Computed values

- gaseous GeCl2Br2, name: dibromodichlorogermane: binary-encounter-Bethe (BEB) theory on Hartree-Fock orbitals with an ωB97M-V threshold (remark: not checked against measurements) maximum total ionisation cross section by electron impact 15.9 Å², electron kinetic energy at the ionisation cross-section peak (E_peak) 67 eV
- dipolar dissociation (DD) of an isolated TeO₂(OH)₂ molecule by electron impact to give OH⁻ and isomerized TeO₂(OH)⁺: B2GP-PLYP-D3(BJ)//ωB97X-D3(BJ) (remark: not checked against measurements) 0 K thermochemical threshold energy 10.38 eV
- Rh (Fm-3m), Zn migration by the vacancy mechanism, path: the lowest for long-range travel, on Rh's site, paired with a vacancy of Rh: r2SCAN (remark: a rival form or path lies close; the same calculation in PBEsol missed its lab check) ΔVm (> 0 if the migration barrier rises under compression) 2.1 Å^3, rate of change of the diffusion barrier with equibiaxial tensile strain in the (111) plane, lowest value over orientations -72 meV/%, rate of change of the diffusion barrier with equibiaxial tensile strain in the (111) plane, highest value over orientations -46 meV/%, minimum strain derivative of the migration barrier over orientations, uniaxial stress along [100] (tensile strain positive) -107 meV/%, maximum strain derivative of the migration barrier over orientations, uniaxial stress along [100] (tensile strain positive) 32 meV/%
- the reaction SiCl2I2* → SiClI2* + Cl* on Si-terminated hexagonal MoSi2(10-11): harmonic transition-state theory on r²SCAN+rVV10//rev-vdW-DF2 (remark: the same calculation in rev-vdW-DF2 missed its lab check on barriers; an earlier saddle may be higher) log10 k_fwd (s⁻¹) at 200 °C 7.9, log10 k_fwd (s⁻¹) at 300 °C 8.8, log10 k_fwd (s⁻¹) at 400 °C 9.5, log10 of the reactive sticking probability at 300 °C -3.2
- Si2N2O (Cmc21), vacancy of O, charge -2, atom: O with 2 Si at 1.63 to 1.67 Å, 3.6 Å from the defect: r2SCAN (remark: the vacancy's electrons may be shared out unevenly) QTAIM atomic charge of O in the ground state -1.66 e, change in O Bader charge relative to the perfect crystal -0.02 e
- AlN(10-10), with one NH2 on each top Al and one H on each top N, after adsorbing 2.2 HCl per nm², simulation cell with a 0.93 nm² cross-section parallel to the surface: r²SCAN+rVV10 vacuum level shift relative to the unmodified surface, referenced to the electrostatic potential deep in the slab 1.23 eV
- Al₂Ca (Fd3̄m): r²SCAN + defect scattering theory (remark: not checked against measurements; this defect holds the excess only above a site fraction of about 3e-08 at 400 °C) off-stoichiometry residual resistivity coefficient per at.% Ca excess, for Ca atoms occupying Al sites at low defect concentration 17.4 micro-ohm cm
- fluorinated α-Al₂O₃ (0001) surface with an F coverage of 15.3 nm⁻², ligand transfer F* + SiCl4 → Cl* + SiFCl3, which hands Cl to a top Al atom (originally bonded to 3 O and 3 F; already with 1 Cl in place of as many F), simulation cell with a 1.37 nm² cross-section parallel to the surface: RPBE//r²SCAN+rVV10 (remark: not checked against measurements; a surface atom is also pulled from its site) reaction energy before product desorption, relative to the separated reactants 1.03 eV
- Ti₇₂Si₁₈N₁₀ with an amorphous structure, melt-quenched, static structure: PBEsol + Kubo-Greenwood (remark: the same calculation in r2SCAN missed its lab check on glasses; a learned potential made the glass) ρ_res 186 micro-ohm cm
- cleavage of the Si–C bond in Si(CH₂SiH₃)₂F-CH₂SiH₃ (model cluster for SiC or SiCO) by aqueous HF₂⁻, microsolvated by 3 additional H2O, c(etchant) = 1 mol/L, direct path without an adduct: ωB97M-V/SMD//B3LYP-D4 (remark: this method missed its lab check) Gibbs energy change ΔG for forming the prereaction complex from the separated reactants at 25 °C 26.6 kJ mol⁻¹, Gibbs energy of the transition state relative to the separated reactants (Si-F forms, Si-C breaks and H transfer, 25 °C) 153.7 kJ/mol, G_rel of the product complex (25 °C, reference: infinitely separated reactants) -73.2 kJ mol⁻¹
- Si-terminated IrSi(100) surface, MnP structure type, atomically flat and clean, as-cut spacing of 1.00 Å from the top layer to the (Ir) layer below, primitive surface cell: r2SCAN (remark: not checked against measurements) proportion of electrons scattered into another band on reflection 0.17
- gas-phase electron-impact dissociative ionization e + Co(CO)(NO)(OH₂) → Co(CO)(NO)⁺ + H₂O + 2e: B2GP-PLYP-D3(BJ)//ωB97X-D3(BJ) (remark: not checked against measurements) 0 K thermochemical threshold energy 7.65 eV
- Si(100)-2×1 with the dangling bond of every dimer atom saturated by one F, etch step (*Si)2(*SiF)SiF + H2O(g) → (*Si)2(*SiF)Si(OH) + HF(g) (H2O replacing F), computational cell spanning 1.18 nm² in the surface plane: rev-vdW-DF2//r²SCAN+rVV10 (remark: not checked against measurements) reactant adsorption energy (negative if bound) -0.55 eV, relative energy of the separated products (separated reactants = 0) 0.26 eV, energy of the adsorbed products relative to the separated reactants -0.24 eV, desorption energy of the gas-phase product 0.50 eV
- bare Ru(0001) slab, reaction [C4H9S]* + Hf(NEtMe)4 → NEtMe* + [C4H9S]Hf(NEtMe)3 (Hf(NEtMe)4 = tetrakis(ethylmethylamido)hafnium) at a full inhibitor layer of butanethiol (bound by BuSH → C4H9S* + ½ H2; 5.7 per nm²), less one molecule per cell,, in-plane cell area 1.57 nm², pressure of the gas 10 Pa: transition-state theory on rev-vdW-DF2//r²SCAN+rVV10 (remark: not checked against measurements; from a constrained structure, not a true saddle; the final products' energy is unknown; with estimated vibrations) log10 of the net rate per site in s⁻¹ at 150 °C, ignoring competing reactions -72.7, log10 of the net rate per site in s⁻¹ at 250 °C, ignoring competing reactions -60.1, log10 of the net rate per site in s⁻¹ at 350 °C, ignoring competing reactions -51.6
- shorted metal-ferroelectric-metal structure of Pca2_1 Hf₀.₅Zr₀.₅O₂(001) with W(110) as top and bottom electrodes, t = 8 cation layers, cation-ordered, W (bcc) strained to lattice-match the film, abrupt monodomain model, P = 0 for cubic fluorite, upper interface with Al on every outermost cation site and 1/2 V_O per site, P up (toward the upper interface): PBEsol on r²SCAN+rVV10 geometries (remark: not checked against measurements) top-contact Schottky barrier for electrons minus that of the stoichiometric contact -0.36 eV
- CHCHCHCHCC adsorbate on Cu(111): rev-vdW-DF2 adsorbate net charge from Bader charge analysis -0.93 e, work function change upon adsorption at one adsorbate per 0.9 nm² -0.66 eV, highest-frequency harmonic mode of the adsorbate 3062 1/cm
- Al at the Σ3 (111)[1-10] symmetric tilt grain boundary (coherent twin) in fcc Ir, substituting for Ir, 1.3 solute atoms per nm²: r2SCAN smallest distance between an aluminum atom and any iridium atom 2.71 Å, QTAIM (Bader) atomic charge of the Al solute 2.31 e, expansion normal to the boundary relative to the clean boundary -0.01 Å
- a 4-layer stack of WS2 in AbA BcB CbC BcB stacking, sites lettered from the bottom, anions in capitals: HSE06 on r²SCAN+rVV10 geometries (remark: not checked against measurements) ⟨φ⟩_2 − ⟨φ⟩_1 (layer averages of the electrostatic potential at the atoms, numbered from the lowest layer) -42.4 mV, ⟨φ⟩_3 − ⟨φ⟩_2 (layer averages of the electrostatic potential at the atoms, numbered from the lowest layer) -0.5 mV, ⟨φ⟩_4 − ⟨φ⟩_3 (layer averages of the electrostatic potential at the atoms, numbered from the lowest layer) -6.0 mV
- unsupported 4-cation-layer HfO₂ (001) slab cleaved from the monoclinic P21/c phase, in-plane lattice: relaxed, reference area: as cut, surfaces: bare: r²SCAN+rVV10 (remark: not checked against measurements; the film left that phase as it relaxed, and what it became depends on the search; the k-mesh can miss a band edge) two-surface average ionization energy (IE) 8.52 eV, depth of the conduction band minimum below the vacuum level, averaged over both faces 3.34 eV, computed bandgap energy (counting any surface states) 5.18 eV
- Y- and Ta-codoped o-ZrO₂ (Pca2₁), Y at 3.12% and Ta at 3.12% of the cation sublattice, unstressed, one Zr₃₀YTaO₆₄ special quasi-random structure, single-domain, long axis labelled 1, positive 3 along the polarization relative to the fluorite parent phase: PBEsol (remark: not checked against measurements) C11 359 GPa, C22 372 GPa, C33 359 GPa, C23 125 GPa, C13 110 GPa, C12 143 GPa
- gas-phase dissociative ionization e⁻ + MoCl2(OEt) → MoCl2⁺ + OEt + 2 e⁻: r²SCAN-D4//ωB97X-D3(BJ) (remark: not checked against measurements; a structure keeps a stray imaginary mode) 0 K thermochemical threshold energy 12.31 eV
- SiGe (F-43m) with Tl on 3.12% of the Si sites (7.3×10²⁰ cm⁻³), ordered alloy, periodic array of neutral dopants, at the undoped r2SCAN lattice, no spin-orbit coupling: TASK on r²SCAN geometries (remark: not checked against measurements) doping-induced valence band edge shift (aligned at the host cores) 0.223 eV, valence-band-edge spectral weight after doping 84 %, fraction of the valence band edge state on thallium 6.5 %, EC(doped) − EC(undoped) with the host cores aligned 0.053 eV, remaining spectral weight at the bottom of the conduction band 97 %, projection of the CBM state onto Tl 1.1 %
- B33 ZrAl: r2SCAN (remark: not checked against measurements) squared Drude plasma frequency (ħω_p)² along a 36.7 eV², (ħω_p,b)² 11.0 eV², square of the intraband plasma energy along the c axis 12.5 eV²
- non-crystalline InGaZnO₄ formed by cooling at 3 kelvin per picosecond, O atom (bonded to 2 In and 3 Zn; to 2 In and 2 Zn without the defect; 3.75 Å from the defect) at interstitial H (charge +1; as a hydroxyl; nearest metals Zn at 2.4 Å, Zn at 2.5 Å, In at 2.6 Å, Ga at 2.9 Å and In at 3.0 Å): r2SCAN (remark: such values missed their lab check; a learned potential made the glass; includes a lasting rearrangement of the glass) ¹⁷O quadrupole coupling constant (C_Q) 2.43 MHz, electric-field-gradient (EFG) asymmetry η 0.50